Formula	Space group	System	Method	Result
TaMo3Se4Te4	Cm	neutral Te-on-Mo antisite (site 3 of 3), 24-atom cell	PBEsol	N(E) within ~0.4 eV of E<sub>F</sub> 0.246 states/eV per atom
Pt4NiAu	P4/mmm	neutral Pt vacancy (next to 4 Ni and 8 Pt), 24-atom cell	r2SCAN	N(E) within ~0.4 eV of E<sub>F</sub> 0.929 states/eV per atom; spin polarization near the Fermi level -11.77 %; net spin magnetic moment per cell 6.234 μB; largest atomic spin magnetic moment 1.052 μB
fcc Ir	Fm-3m	Co substituting for Ir, 1 in 27	PET-OMat-S (machine-learned potential)	energy of substitution 0.14 eV
Rh<sub>3</sub>Pt<sub>5</sub>	C2, no. 5	neutral Rh-on-Pt antisite (next to 4 Pt and 8 Rh), 32 atoms per supercell	HSE06	N(E) within ~0.4 eV of E<sub>F</sub> 1.131 states/eV per atom